| Compound | Symmetry | Case | Method | Density of states within about 0.2 eV of the Fermi level [states/eV per atom] |
|---|---|---|---|---|
| NbRu3 | I4/mmm | (100) surface, 5.8 Å film | HSE06 | 0.912 |